Simulation summary

Formula; Symmetry; System; Functional; Remark; Calculated electronic band gap [eV]
tetragonal lead titanium oxide; -; +1% biaxial strain parallel to (110); DFT (LDA); doubtful: it relaxed to a cell whose proportions differ from the given one's by over 8%; 1.53
In6P5As; Pmm2; -; LAK; -; 1.32
NbSbP2O10; P4mm; +1.6% biaxial strain parallel to (001); DFT (r2SCAN); -; 1.88
Ag3Cu; P63/mmc; in the unit cell of Pt3Cu; hybrid DFT (HSE06); -; 0.00